Simulation summary

According to r2SCAN+rVV10, the (110) surface of NaCoF3 (Cmcm) (8.5 Å film) has a conduction band minimum below the vacuum level of 3.61 eV. According to hybrid DFT (HSE06), the (101) surface of SrZn2As2 (I4/mmm) (11.5 Å film) has a conduction band minimum below the vacuum level of 3.54 eV.